Relaxed structures from a DFT study of Zn(C2H5)2 adsorbed on Mo(110) precovered with 2.3 acac per nm²

They can include metastable forms and reference structures, such as a clean host or a free molecule. Learned potentials proposed many of the starting structures, and made any amorphous part.

A slab (C24H38Mo100O8Zn), relaxed in rev-vdW-DF2 with the first 50 atoms held:
171
Lattice="13.6343 0 0 -4.5448 12.8545 0 0 0 30" pbc="T T F"
Mo 0 0 6
Mo 2.727 0 6
Mo 5.454 0 6
Mo 8.181 0 6
Mo 10.907 0 6
Mo -0.909 2.571 6
Mo 1.818 2.571 6
Mo 4.545 2.571 6
Mo 7.272 2.571 6
Mo 9.998 2.571 6
Mo -1.818 5.142 6
Mo 0.909 5.142 6
Mo 3.636 5.142 6
Mo 6.363 5.142 6
Mo 9.089 5.142 6
Mo -2.727 7.713 6
Mo 0 7.713 6
Mo 2.727 7.713 6
Mo 5.454 7.713 6
Mo 8.181 7.713 6
Mo -3.636 10.284 6
Mo -0.909 10.284 6
Mo 1.818 10.284 6
Mo 4.545 10.284 6
Mo 7.272 10.284 6
Mo 0.909 1.286 8.226
Mo 3.636 1.286 8.226
Mo 6.363 1.286 8.226
Mo 9.089 1.286 8.226
Mo 11.816 1.286 8.226
Mo 0 3.856 8.226
Mo 2.727 3.856 8.226
Mo 5.454 3.856 8.226
Mo 8.181 3.856 8.226
Mo 10.907 3.856 8.226
Mo -0.909 6.427 8.226
Mo 1.818 6.427 8.226
Mo 4.545 6.427 8.226
Mo 7.272 6.427 8.226
Mo 9.999 6.427 8.226
Mo -1.818 8.998 8.226
Mo 0.909 8.998 8.226
Mo 3.636 8.998 8.226
Mo 6.363 8.998 8.226
Mo 9.089 8.998 8.226
Mo -2.727 11.569 8.226
Mo 0 11.569 8.226
Mo 2.727 11.569 8.226
Mo 5.454 11.569 8.226
Mo 8.181 11.569 8.226
Mo 5.481 0.028 10.424
Mo 8.195 0.01 10.412
Mo 9.09 5.139 10.446
Mo -1.812 5.152 10.418
Mo 0.919 5.153 10.442
Mo 6.37 5.155 10.405
Mo -0.013 7.712 10.438
Mo 5.455 7.686 10.41
Mo 10.894 7.712 10.424
Mo -3.604 10.314 10.427
Mo -4.517 12.853 10.444
Mo 2.765 0.004 10.459
Mo 10.016 2.549 10.488
Mo 1.803 2.555 10.466
Mo 4.515 2.584 10.498
Mo 7.281 2.577 10.455
Mo 12.714 2.56 10.496
Mo 3.627 5.12 10.506
Mo 2.727 7.709 10.479
Mo 8.156 7.726 10.481
Mo -0.902 10.288 10.485
Mo 1.799 10.298 10.469
Mo 4.538 10.287 10.464
Mo 7.267 10.271 10.478
Mo 6.358 12.838 10.457
Mo 6.422 1.285 12.538
Mo -0.921 6.441 12.549
Mo 0.9 1.176 12.616
Mo 8.122 3.918 12.572
Mo 1.723 6.39 12.639
Mo 10.032 6.39 12.578
Mo 3.642 8.942 12.563
Mo -1.834 8.973 12.621
Mo 9.136 8.982 12.601
Mo 5.395 11.539 12.619
Mo 8.163 11.486 12.643
Mo -2.735 11.572 12.646
Mo 2.73 11.574 12.642
Mo 11.858 1.195 12.67
Mo 9.098 1.299 12.659
Mo 3.688 1.369 12.664
Mo -0.045 3.84 12.651
Mo 2.622 3.832 12.702
Mo 5.573 3.892 12.682
Mo 10.869 3.962 12.706
Mo 4.536 6.379 12.664
Mo 7.312 6.459 12.659
Mo 0.86 8.946 12.669
Mo 6.194 8.931 12.7
Mo 0.043 11.674 12.703
O 2.374 9.903 14.044
O 10.536 1.881 14.164
O -0.354 1.502 14.275
O 3.581 2.809 14.297
O 2.452 5.326 14.287
O 7.147 7.887 14.286
O -2.228 10.334 14.314
O 5.972 10.397 14.283
C 0.142 10.36 14.477
C 8.35 8.544 14.633
C 1.498 10.937 14.556
C 7.225 10.951 14.646
C -1.102 11.112 14.639
C -0.223 2.852 14.68
C 10.778 3.153 14.73
C 4.772 3.453 14.699
C 3.697 5.868 14.685
H 0.074 9.246 14.711
C 8.35 10.009 14.672
C 12.161 3.609 14.758
C 4.785 4.905 14.792
H 9.221 10.394 15.215
H 5.774 1.65 15.34
H -1.372 4.537 15.332
H 5.648 5.284 15.35
H 9.298 6.754 15.377
H 8.778 3.385 15.48
H 2.825 7.66 15.517
H 1.683 2.507 15.64
H 3.103 11.897 15.646
H -2.329 12.562 15.643
H 6.316 12.649 15.619
C 5.541 2.658 15.726
C 9.142 7.803 15.684
C 0.731 3.017 15.84
C 9.817 3.522 15.823
C 3.572 6.898 15.785
H 10.124 8.271 15.835
C 2.07 11.554 15.812
C 7.113 11.914 15.804
C -1.379 12.03 15.806
H 4.535 7.403 15.949
H 8.053 12.467 15.943
H -0.593 12.787 15.926
H 6.487 3.151 15.982
H 0.953 4.082 16.006
H 9.948 4.573 16.116
H 1.472 12.417 16.129
H 4.938 2.546 16.648
H 8.595 7.801 16.647
H 2.073 10.811 16.63
H 9.979 2.885 16.715
H 3.261 6.415 16.732
H -1.458 11.448 16.744
H 6.88 11.362 16.734
H 0.282 2.598 16.761
H 10.207 5.448 18.496
H 1.093 4.661 18.806
H 10.743 7.064 18.936
C 10.655 6.032 19.319
Zn -1.175 5.35 19.603
C 0.64 4.677 19.813
H 0.582 3.622 20.129
H 8.73 6.395 20.32
C 9.734 6 20.548
H 1.635 6.524 20.47
H 2.548 5.053 20.841
C 1.53 5.473 20.78
H 9.597 4.978 20.931
H 10.136 6.602 21.377
H 1.123 5.479 21.802

A slab (C24H38Mo100O8Zn), relaxed in rev-vdW-DF2 with the first 50 atoms held:
171
Lattice="13.6343 0 0 -4.5448 12.8545 0 0 0 30" pbc="T T F"
Mo 0 0 6
Mo 2.727 0 6
Mo 5.454 0 6
Mo 8.181 0 6
Mo 10.907 0 6
Mo -0.909 2.571 6
Mo 1.818 2.571 6
Mo 4.545 2.571 6
Mo 7.272 2.571 6
Mo 9.998 2.571 6
Mo -1.818 5.142 6
Mo 0.909 5.142 6
Mo 3.636 5.142 6
Mo 6.363 5.142 6
Mo 9.089 5.142 6
Mo -2.727 7.713 6
Mo 0 7.713 6
Mo 2.727 7.713 6
Mo 5.454 7.713 6
Mo 8.181 7.713 6
Mo -3.636 10.284 6
Mo -0.909 10.284 6
Mo 1.818 10.284 6
Mo 4.545 10.284 6
Mo 7.272 10.284 6
Mo 0.909 1.286 8.226
Mo 3.636 1.286 8.226
Mo 6.363 1.286 8.226
Mo 9.089 1.286 8.226
Mo 11.816 1.286 8.226
Mo 0 3.856 8.226
Mo 2.727 3.856 8.226
Mo 5.454 3.856 8.226
Mo 8.181 3.856 8.226
Mo 10.907 3.856 8.226
Mo -0.909 6.427 8.226
Mo 1.818 6.427 8.226
Mo 4.545 6.427 8.226
Mo 7.272 6.427 8.226
Mo 9.999 6.427 8.226
Mo -1.818 8.998 8.226
Mo 0.909 8.998 8.226
Mo 3.636 8.998 8.226
Mo 6.363 8.998 8.226
Mo 9.089 8.998 8.226
Mo -2.727 11.569 8.226
Mo 0 11.569 8.226
Mo 2.727 11.569 8.226
Mo 5.454 11.569 8.226
Mo 8.181 11.569 8.226
Mo 5.48 0.027 10.425
Mo 8.195 0.01 10.41
Mo 9.09 5.139 10.445
Mo -1.812 5.151 10.418
Mo 0.919 5.153 10.443
Mo 6.369 5.155 10.404
Mo -0.015 7.712 10.436
Mo 5.455 7.687 10.41
Mo 10.893 7.712 10.426
Mo -3.604 10.314 10.428
Mo -4.515 12.852 10.444
Mo 2.765 0.004 10.46
Mo 10.015 2.548 10.487
Mo 1.803 2.555 10.466
Mo 4.515 2.584 10.499
Mo 7.28 2.577 10.455
Mo 12.714 2.559 10.497
Mo 3.626 5.119 10.505
Mo 2.727 7.708 10.479
Mo 8.154 7.726 10.481
Mo -0.902 10.289 10.486
Mo 1.799 10.298 10.469
Mo 4.538 10.285 10.461
Mo 7.269 10.272 10.481
Mo 6.358 12.838 10.459
Mo 6.422 1.285 12.538
Mo -0.921 6.442 12.548
Mo 0.901 1.177 12.614
Mo 8.121 3.92 12.57
Mo 1.722 6.393 12.64
Mo 10.03 6.392 12.576
Mo 3.644 8.943 12.562
Mo -1.83 8.974 12.622
Mo 9.132 8.982 12.599
Mo 5.389 11.541 12.609
Mo 8.167 11.488 12.647
Mo -2.737 11.571 12.648
Mo 2.734 11.571 12.642
Mo 11.859 1.194 12.671
Mo 9.096 1.298 12.66
Mo 3.69 1.37 12.666
Mo -0.044 3.843 12.651
Mo 2.621 3.834 12.706
Mo 5.573 3.891 12.684
Mo 10.87 3.96 12.707
Mo 4.538 6.379 12.662
Mo 7.309 6.458 12.658
Mo 0.859 8.949 12.67
Mo 6.193 8.931 12.704
Mo 0.046 11.673 12.706
O 2.376 9.901 14.043
O 10.534 1.903 14.15
O -0.355 1.514 14.27
O 3.582 2.814 14.298
O 2.456 5.333 14.289
O 7.145 7.884 14.288
O -2.222 10.332 14.316
O 6.009 10.419 14.27
C 0.148 10.358 14.482
C 8.356 8.531 14.63
C 1.503 10.937 14.557
C -1.096 11.109 14.644
C -0.225 2.862 14.683
C 10.779 3.168 14.734
C 4.771 3.458 14.705
C 3.702 5.875 14.684
H 0.082 9.245 14.717
C 8.368 9.992 14.693
C 7.263 10.949 14.658
C 12.162 3.619 14.766
C 4.786 4.909 14.796
H 9.248 10.365 15.226
H -1.369 4.545 15.342
H 9.307 6.727 15.34
H 5.756 1.651 15.354
H 5.65 5.288 15.353
H 8.775 3.406 15.472
H 2.828 7.668 15.513
H 1.684 2.511 15.637
H 3.11 11.9 15.642
H 6.373 12.667 15.614
C 5.534 2.663 15.735
C 9.152 7.771 15.665
H -2.322 12.557 15.653
C 0.733 3.023 15.84
C 9.813 3.525 15.826
C 3.584 6.913 15.777
H 10.134 8.238 15.82
C 2.079 11.553 15.812
C 7.151 11.916 15.813
C -1.373 12.022 15.814
H 4.546 7.427 15.922
H -0.586 12.777 15.938
H 6.487 3.149 15.984
H 0.957 4.086 16.007
H 8.102 12.449 15.963
H 9.953 4.568 16.139
H 1.479 12.411 16.135
H 8.605 7.753 16.627
H 2.089 10.806 16.628
H 4.933 2.564 16.66
H 9.962 2.869 16.705
H 3.292 6.438 16.733
H -1.452 11.435 16.749
H 6.894 11.373 16.742
H 0.287 2.604 16.762
H 1.757 5.246 18.188
H -0.602 8.883 18.61
H 0.881 9.843 18.699
H 2.548 3.888 19
C 1.888 4.757 19.166
C -0.029 9.569 19.255
H -0.629 10.489 19.36
H 0.904 4.36 19.458
H 3.468 6.048 19.929
C 2.456 5.719 20.222
Zn 1.381 7.322 20.494
C 0.299 8.938 20.62
H 2.579 5.199 21.187
H -0.632 8.696 21.16
H 0.833 9.665 21.254
